DFT results

With r2SCAN, we obtain for molybdenum diarsenide in C2/m an interband imaginary permittivity ε″ at 0.5 eV of 35, an interband imaginary permittivity ε″ at 0.75 eV of 25, an interband imaginary permittivity ε″ at 1 eV of 19, an interband imaginary permittivity ε″ at 1.25 eV of 12, an interband imaginary permittivity ε″ at 1.5 eV of 15 and an interband imaginary permittivity ε″ at 2 eV of 16.
Calculations on IrLaBr in P-3m1 with r²SCAN+rVV10 yield a zz component of the La electric-field-gradient tensor in its principal axis system of -5.10 ×10²¹ V/m², a η of the EFG at La of 0.00, a size of the La NMR quadrupolar coupling C_Q of 25.4 MHz, a highest-frequency La NQR line of 5.44 MHz, a zz component of the Br electric-field-gradient tensor in its principal axis system of -1.70 ×10²¹ V/m² and a η of the EFG at Br of 0.00.
With r2SCAN, we obtain for Zr2HfNp3N6 in C2/m a calculated band gap in the presence of spin-orbit coupling of 0.00 eV.
Calculations on ZnCdS2 in I-42d with r2SCAN yield an incompressibility of 69 GPa.
With r2SCAN, we obtain for VMo3 in Immm an elastic stiffness constant C11 of 470 GPa, an elastic stiffness constant C12 of 152 GPa, an elastic stiffness constant C13 of 148 GPa, an elastic stiffness constant C22 of 397 GPa, an elastic stiffness constant C23 of 222 GPa and an elastic stiffness constant C33 of 394 GPa.
Calculations on CuRbC2 in P4_2/mmc with r2SCAN yield a formation energy of 0.2 eV per atom.
With r2SCAN, we obtain for AuNiSc2 in P4/mmm a DOS(E_F) of 0.68 per eV per atom.
With r²SCAN+U+rVV10, we obtain for Co2TlBr6 in C2/c a net spin moment of 0.0 Bohr magnetons per atom.
Calculations on FeCr(PO4)2 in P21/m with r²SCAN+U yield an elastic stiffness constant C44 of 68.0 GPa, an elastic stiffness constant C55 of 55.9 GPa, an elastic stiffness constant C66 of 52.5 GPa, an elastic stiffness constant C15 of 4.3 GPa, an elastic stiffness constant C25 of 8.1 GPa and an elastic stiffness constant C35 of 5.7 GPa.
Calculations on PbCPH6Br3 in Pm with r²SCAN shifted to the HSE06 gap + spin-orbit coupling yield a calculated absorption onset energy minus bandgap of 0.09 eV, a photon energy at which the direct absorption coefficient reaches 10 μm⁻¹ of 2.62 eV, an α at 589 nm (direct transitions only) of 2.7 per μm and a theoretical maximum power conversion efficiency of a 0.5 μm thick solar cell from direct absorption of 28.0 %.
Calculations on KInAs2O7 in P-1 with r²SCAN + spin-orbit coupling yield a r2SCAN-calculated gap including spin-orbit effects of 3.59 eV.
With r2SCAN, we obtain for PbPdEr in P-62m a reflectance at a wavelength of 450 nm of 45 %, a reflectance at a wavelength of 550 nm of 49 %, a reflectance at a wavelength of 633 nm of 61 % and a reflectance at a wavelength of 650 nm of 62 %.
Calculations on GaCoNi2 in C2/m with r2SCAN yield a net spin moment of 0.6 Bohr magnetons per atom.
Calculations on Bi4Sb2S9 in C2/c with r²SCAN shifted to the HSE06 gap + spin-orbit coupling yield a calculated absorption onset energy minus bandgap of 0.25 eV, a photon energy at which the direct absorption coefficient reaches 10 μm⁻¹ of 2.04 eV, an α at 589 nm (direct transitions only) of 14 per μm and a theoretical maximum power conversion efficiency of a 0.5 μm thick solar cell from direct absorption of 21.1 %.
Calculations on wurtzite indium monoantimonide with r²SCAN+rVV10 yield an avg. Bader charge (In) of 0.54 e and an avg. Bader charge (Sb) of -0.54 e.
Calculations on AlLi4SbO6 in C2 with r²SCAN + spin-orbit coupling yield a spin-orbit-induced spin splitting in the valence band of 0.00 meV and a spin-orbit-induced spin splitting in the conduction band of 0.00 meV.
Calculations on Pd2Ni2GeSi in P4mm with r2SCAN yield an elastic stiffness constant C11 of 236 GPa, an elastic stiffness constant C12 of 164 GPa, an elastic stiffness constant C13 of 142 GPa, an elastic stiffness constant C33 of 325 GPa, an elastic stiffness constant C44 of 72.0 GPa and an elastic stiffness constant C66 of 96.5 GPa.
Calculations on La2GeO2S3 in Pnma with r²SCAN shifted to the HSE06 gap yield a photon energy at which the direct absorption coefficient reaches 1 μm⁻¹ of 3.79 eV, a calculated absorption onset energy minus bandgap of 0.29 eV, a photon energy at which the direct absorption coefficient reaches 10 μm⁻¹ of 4.33 eV, an α at 589 nm (direct transitions only) of 0.00 per μm and a theoretical maximum power conversion efficiency of a 0.5 μm thick solar cell from direct absorption of 0.3 %.
Calculations on Pd2CaB in P6_222 with r2SCAN yield a reflectance at a wavelength of 450 nm of 44 %, a reflectance at a wavelength of 550 nm of 57 %, a reflectance at a wavelength of 633 nm of 61 % and a reflectance at a wavelength of 650 nm of 61 %.
Calculations on RuFe3Sr4O12 in P4/mmm with r²SCAN+U yield a zz component of the Sr electric-field-gradient tensor in its principal axis system of -0.94 ×10²¹ V/m², a η of the EFG at Sr of 0.78, a size of the Sr NMR quadrupolar coupling C_Q of 6.96 MHz, a highest-frequency Sr NQR line of 1.10 MHz, a zz component of the Ru electric-field-gradient tensor in its principal axis system of 1.61 ×10²¹ V/m² and a η of the EFG at Ru of 0.00.
Calculations on Ni3TiSn2P6O24 in R3 with r²SCAN+U shifted to the HSE06 gap yield a photon energy at which the direct absorption coefficient reaches 1 μm⁻¹ of 3.86 eV, a calculated absorption onset energy minus bandgap of 0.33 eV, a photon energy at which the direct absorption coefficient reaches 10 μm⁻¹ of 4.35 eV, an α at 589 nm (direct transitions only) of 0.00 per μm and a theoretical maximum power conversion efficiency of a 0.5 μm thick solar cell from direct absorption of 0.4 %.
Calculations on C3H4KN7O in P2_1 with r²SCAN+rVV10 yield a G-modulus of 11.5 GPa, a Young's modulus of 29.7 GPa, a Poisson's ratio ν of 0.29, a crystallographic density D_x of 1.90 g/cc, a hydrostatic bulk modulus of 19.1 GPa and a universal anisotropic index of 4.1.
With r2SCAN, we obtain for PtSr3Ba6 in Cmcm an average Bader volume of Ba of 53.7 Å^3, an average Bader volume of Sr of 69.1 Å^3 and an average Bader volume of Pt of 50.3 Å^3.
Calculations on CaPaUS6 in P-31c with r²SCAN+rVV10 yield a S 3p electron count per atom (filled states) of 4.5 and a sulfur 3p band centre (filled states only, valence band top at zero) of -1.97 eV.